SrGa2SiO6 in C2/c | DFT-r2SCAN | electrons per atom (filled shells, Ga 4s) 0.5 | band centre from the valence band top (filled shells, Ga 4s) -5.77 eV | electrons per atom (filled shells, Ga 4p) 0.8 | band centre from the valence band top (filled shells, Ga 4p) -3.34 eV | electrons per atom (filled shells, Si 3p) 0.9 | band centre from the valence band top (filled shells, Si 3p) -4.21 eV
Ti2Pd9Ag in #123 | DFT-r2SCAN | electrons per atom (filled shells, Ti 3d) 2.6 | band centre from the Fermi level (filled shells, Ti 3d) -2.56 eV | electrons per atom (filled shells, Pd 4d) 9.3 | band centre from the Fermi level (filled shells, Pd 4d) -2.85 eV | electrons per atom (filled shells, Ag 4d) 9.8 | band centre from the Fermi level (filled shells, Ag 4d) -4.26 eV
La4AgGeO in #63 | DFT-r2SCAN | electrons per atom (filled shells, Ge 4s) 1.4 | band centre from the Fermi level (filled shells, Ge 4s) -7.93 eV | electrons per atom (filled shells, Ge 4p) 3.1 | band centre from the Fermi level (filled shells, Ge 4p) -1.79 eV | electrons per atom (filled shells, O 2p) 4.7 | band centre from the Fermi level (filled shells, O 2p) -5.39 eV
RhOF in #4 | DFT-r2SCAN | electrons per atom (filled shells, Rh 4d) 7.2 | band centre from the valence band top (filled shells, Rh 4d) -2.88 eV | electrons per atom (filled shells, O 2p) 4.8 | band centre from the valence band top (filled shells, O 2p) -4.88 eV | electrons per atom (filled shells, F 2p) 5.6 | band centre from the valence band top (filled shells, F 2p) -6.26 eV
CaYIrAg in #99 | DFT-r2SCAN | electrons per atom (filled shells, Y 4d) 2.2 | band centre from the Fermi level (filled shells, Y 4d) -2.53 eV | electrons per atom (filled shells, Ir 5d) 8.3 | band centre from the Fermi level (filled shells, Ir 5d) -2.38 eV | electrons per atom (filled shells, Ag 4d) 9.8 | band centre from the Fermi level (filled shells, Ag 4d) -5.20 eV
Li3NpV2Se6 in #2 | DFT-r2SCAN | electrons per atom (filled shells, Np 6d) 2.4 | electrons per atom (filled shells, Np 5f) 4.0 | band centre from the valence band top (filled shells, Np 5f) -0.96 eV | electrons per atom (filled shells, V 3d) 3.7 | band centre from the valence band top (filled shells, V 3d) -1.40 eV | electrons per atom (filled shells, Se 4p) 4.8
Ru2WAl in #123 | DFT-r2SCAN | electrons per atom (filled shells, Ru 4d) 7.4 | band centre from the Fermi level (filled shells, Ru 4d) -3.22 eV | electrons per atom (filled shells, W 5d) 4.7 | band centre from the Fermi level (filled shells, W 5d) -3.50 eV | electrons per atom (filled shells, Al 3p) 2.1 | band centre from the Fermi level (filled shells, Al 3p) -4.26 eV
Sr3Au2Sn in #123 | DFT-r2SCAN | electrons per atom (filled shells, Au 5d) 9.9 | band centre from the Fermi level (filled shells, Au 5d) -4.57 eV | electrons per atom (filled shells, Sn 5s) 1.8 | band centre from the Fermi level (filled shells, Sn 5s) -6.91 eV | electrons per atom (filled shells, Sn 5p) 3.5 | band centre from the Fermi level (filled shells, Sn 5p) -1.53 eV